When Cd5Mg2STe6 [Cm, No. 8] is calculated with PET-OMat-S+D3(BJ) (machine-learned potential), the Hill shear modulus is 12.62 GPa, the E_Hill is 34.35 GPa, the Poisson's ratio (Hill) is 0.360, the longitudinal sound speed in the polycrystalline material is 3.357 km s⁻¹, the speed of sound (shear waves, polycrystal) is 1.568 km s⁻¹ and the elastic-constant Debye temperature T_D is 164.7 K.

We ran SevenNet-l3i5 (machine-learned potential) on LiZr4TiGe4 [P4/m, No. 83] and found that its Hill shear modulus is 50.76 GPa, its E_Hill is 132.6 GPa, its second-order elastic constant C11 is 162.0 GPa, its second-order elastic constant C12 is 75.62 GPa, its second-order elastic constant C13 is 93.32 GPa and its second-order elastic constant C33 is 184.2 GPa.

When LaSb [P4/mmm, No. 123] is calculated with DFT-PBEsol, the Hill shear modulus is 20.09 GPa, the E_Hill is 54.48 GPa, the second-order elastic constant C11 is 122.7 GPa, the second-order elastic constant C12 is 41.11 GPa, the second-order elastic constant C13 is 34.33 GPa and the second-order elastic constant C33 is 105.3 GPa.

When Tl2BiSbO8 [Immm, No. 71] is calculated with DFT-PBEsol (remark: doubtful: the cell is unstable against strain in DFT), the Hill shear modulus is 34.46 GPa, the E_Hill is 94.88 GPa, the Poisson's ratio (Hill) is 0.377, the longitudinal sound speed in the polycrystalline material is 4.481 km s⁻¹, the speed of sound (shear waves, polycrystal) is 1.993 km s⁻¹ and the elastic-constant Debye temperature T_D is 278.9 K.

When NpN [P63mc, No. 186] is calculated with PET-OMat-S (machine-learned potential), the Hill shear modulus is 45.04 GPa, the E_Hill is 120.2 GPa, the total energy with respect to the NaCl-type structure is 262.3 meV atom⁻¹, the Poisson's ratio (Hill) is 0.335, the longitudinal sound speed in the polycrystalline material is 3.983 km s⁻¹ and the speed of sound (shear waves, polycrystal) is 1.986 km s⁻¹.

We ran DFT-r2SCAN on ordered Sc0.2In0.4Ga0.4N [Imm2, No. 44] and found that its Hill shear modulus is 65.18 GPa, its E_Hill is 172.1 GPa, its Poisson's ratio (Hill) is 0.320, its longitudinal sound speed in the polycrystalline material is 6.468 km s⁻¹ and its speed of sound (shear waves, polycrystal) is 3.327 km s⁻¹.

We ran EAM (force field) on Fe6CoNi5 [P2/m, No. 10] and found that its Hill shear modulus is 50.81 GPa, its E_Hill is 135.9 GPa, its Poisson's ratio (Hill) is 0.337, its longitudinal sound speed in the polycrystalline material is 4.970 km s⁻¹, its speed of sound (shear waves, polycrystal) is 2.462 km s⁻¹ and its elastic-constant Debye temperature T_D is 366.1 K.

We ran PET-OMAD-S (machine-learned potential) on Nb3Cu2Al4 [C2/m, No. 12] and found that its Hill shear modulus is 71.91 GPa, its E_Hill is 184.2 GPa, its Poisson's ratio (Hill) is 0.281, its longitudinal sound speed in the polycrystalline material is 6.147 km s⁻¹, its speed of sound (shear waves, polycrystal) is 3.394 km s⁻¹ and its elastic-constant Debye temperature T_D is 454.7 K.

We ran SevenNet-l3i5 (machine-learned potential) on ordered Sn2CTe0.5Se0.5 [P-6m2, No. 187] (remark: doubtful: it relaxed to a cell whose proportions differ from the given one's by over 8%) and found that its Hill shear modulus is 12.68 GPa, its E_Hill is 35.04 GPa, its second-order elastic constant C11 is 81.58 GPa, its second-order elastic constant C12 is 45.33 GPa, its second-order elastic constant C13 is 36.57 GPa and its second-order elastic constant C33 is 56.02 GPa.

When CoNi2Al3 [P-3m1, No. 164] is calculated with PET-OMat-S (machine-learned potential), the Hill shear modulus is 59.78 GPa, the E_Hill is 159.5 GPa, the second-order elastic constant C11 is 290.0 GPa, the second-order elastic constant C12 is 111.4 GPa, the second-order elastic constant C13 is 78.85 GPa and the second-order elastic constant C33 is 321.5 GPa.

When Ti2CrAg [P4/mmm, No. 123] is calculated with MACE-MPA-0 (machine-learned potential) (remark: doubtful: it relaxed to a cell whose proportions differ from the given one's by over 8%), the Hill shear modulus is 37.92 GPa, the E_Hill is 102.0 GPa, the second-order elastic constant C11 is 177.9 GPa, the second-order elastic constant C12 is 45.32 GPa, the second-order elastic constant C13 is 94.65 GPa and the second-order elastic constant C33 is 165.1 GPa.

We ran MACE-MPA-0 (machine-learned potential) on Ni7Ge2Si2 [P3m1, No. 156] and found that its Hill shear modulus is 48.82 GPa, its E_Hill is 133.2 GPa, its second-order elastic constant C11 is 271.0 GPa, its second-order elastic constant C12 is 181.3 GPa, its second-order elastic constant C13 is 86.96 GPa and its second-order elastic constant C33 is 243.7 GPa.